First-principles data

Formula, Space group, System, Functional, Remark, Result
Sr2AuSi, Amm2, -, HSE, doubtful: it includes the strain energy of another functional's geometry, ΔHf -0.52 eV per atom
MgCdSe2, Pc, -, optPBE-vdW, -, cell volume per atom 27.3 Å3/atom
calcium metavanadate, C2/m, -, optPBE-vdW, -, cell volume per atom 14.4 Å3/atom
BaSrLuAsO6, F-43m, -, GGA-PBEsol, doubtful, hole eff. mass (directional harmonic avg.) 1.537 mₑ
Nb2PdSi2, Immm, -1.5% uniaxial strain along [100], HSE, -, cell volume per atom 15.0 Å3/atom
CaPtAl, P4/nmm, -, OFR2, -, N(E) within ~0.2 eV of EF 0.511 states/eV per atom
Ta5W, C2/m, -, WC, -, N(E) within ~0.4 eV of EF 1.145 states/eV per atom
LaY2AlC, P4/mmm, -, r²SCAN, -, shear sound speed (polycrystalline) 3.405 km/s; Debye temperature derived from elastic moduli 381.9 K
Li2RaGeSe4, I-42m, "biaxial ε∥ = +1.6%, (001) plane", HSE, -, calculated band gap 2.42 eV
Ta2S5, Cmmm, -, r2SCAN+D3(BJ)-ATM, -, calculated band gap 0.00 eV
RaCd2As2, P-3m1, -, r²SCAN, -, hole eff. mass (directional harmonic avg.) 0.107 mₑ
Ga2Al2B3Sb7, I-4m2, -, r2SCAN0+SOC, -, calculated smallest direct gap 1.086 eV